Computed values

formula; symmetry; method; result
tetragonal Na2YAcF8; I-4m2, tetragonal; r²SCAN; "electrons per atom (filled shells, F 2p) 5.6; band centre from the valence band top (filled shells, F 2p) -1.20 eV"
monoclinic Al(NH3)2F3; C2/m, monoclinic; r²SCAN+rVV10; "electron mass (along b) 0.52 m_e; electron mass (at 10° from c) 0.53 m_e; electron mass (at 10° from the normal to the bc plane) 0.57 m_e"
monoclinic C20H22F4O6S2; C2, monoclinic; r²SCAN+rVV10; "elastic constant (C11) 28.3 GPa; elastic constant (C12) 10.1 GPa; elastic constant (C13) 10.8 GPa; elastic constant (C22) 18.2 GPa; elastic constant (C23) 10.8 GPa; elastic constant (C33) 21.2 GPa"
rhombohedral Mn2NiCuSb2; R3m, rhombohedral; r²SCAN; "colour CIELAB (L*) 71; colour CIELAB (a*) -1; colour CIELAB (b*) -9; colour CIELAB (C*) 10"
rhombohedral PbBi2Se2S2; R-3m, rhombohedral; HSE; "calculated least direct gap 0.87 eV; calculated band gap with spin-orbit coupling 0.22 eV; calculated least direct gap with spin-orbit coupling 0.22 eV"
orthorhombic CaTi2SnO6; Amm2, orthorhombic; r²SCAN; "elastic constant (C44) 42.5 GPa; elastic constant (C55) 54.6 GPa; elastic constant (C66) 100 GPa"
cubic cadmium selenide; Pm-3n, cubic; r²SCAN+rVV10; "electrons per atom (filled shells, Cd 4d) 10; band centre from the valence band top (filled shells, Cd 4d) -7.92 eV; electrons per atom (filled shells, Se 4p) 5.2; band centre from the valence band top (filled shells, Se 4p) -1.94 eV"
orthorhombic potassium cyanide; Pmmn, orthorhombic; r²SCAN; distance to the next valence band 0.18 eV